Co2Ni in Cmcm / DFT (r2SCAN) / E_f: 0.0 eV atom⁻¹
CuMgPtO4 in #74 / r²SCAN+U / E_f: -1.4 eV atom⁻¹
MnNiPtZn in #119 / DFT (r2SCAN) / E_f: -0.5 eV atom⁻¹
CsYMnI6 in #149 / r²SCAN+U+rVV10 / E_f: -1.4 eV atom⁻¹
Sr2CoPdIn4 in #38 / DFT (r2SCAN) / E_f: -0.5 eV atom⁻¹
YPd3Au3 in #148 / DFT (r2SCAN) / E_f: -0.5 eV atom⁻¹
2MC-Sb5O7I / r²SCAN+rVV10 / E_f: -1.3 eV atom⁻¹
Co3PtTe8 in #12 / r²SCAN+rVV10 / E_f: -0.2 eV atom⁻¹
La8RhIr5 in I-4 / DFT (r2SCAN) / E_f: -0.8 eV atom⁻¹
Y3Te2Se in #12 / r²SCAN+rVV10 / E_f: -1.7 eV atom⁻¹
RbCuRhCl6 in C2 / r²SCAN+U+rVV10 / E_f: -1.1 eV atom⁻¹
Pd5Pt2Cu in Immm / DFT (r2SCAN) / E_f: -0.1 eV atom⁻¹